Calculated properties

With PET-OMAD-S (machine-learned potential), we obtain for the molybdenum tungsten oxide MoWO₅ in Amm2, no. 38 a lowest optical phonon at the zone centre (negative if imaginary) of 87.84 cm⁻¹.
With r²SCAN, we obtain for the tantalum niobium phosphide TaNb₂P₃ in Fdd2, no. 43 (+4.5% shear strain between [010] and [001]) an energy relative to the unstrained cell of 11.45 meV/atom and a shear stress of 5.201 GPa.
With GGA-PBE, we obtain for MgZnO2 in Pmn21 (-0.8% biaxial strain in the (001) plane) a lowest optical phonon at the zone centre (negative if imaginary) of 108.5 cm⁻¹, a mean electronic relative permittivity of 3.717 and a long-wavelength refractive index (mean over directions) of 1.928.
With PBE+U, we obtain for Ni₆OF₁₁ in Amm2, no. 38 a net magnetic moment of 0.06 μB per atom.
Calculations on Al₂NP in P3m1, no. 156 with PW91 yield a volume of 15.5 Å³ per atom.
With r²SCAN, we obtain for the yttrium scandium nitride YSc₄N₅ in Immm, no. 71 (+0.8% biaxial strain in the (001) plane) a theoretical smallest direct gap of 0.938 eV.
Calculations on CaK₂C₂O₆ in R-3m, no. 166 (-1.5% biaxial strain in the (0001) plane, other dimensions held) with SCAN yield an energy relative to the unstrained cell of 3.877 meV/atom and a mean in-plane stress, positive in tension of -2.877 GPa.
Calculations on NbSbI in P3m1, no. 156 with DFT-LDA yield a density of states within about 0.2 eV of the Fermi level of 0.878 states/eV per atom and a mean Fermi velocity of 3.396 10⁵ m/s.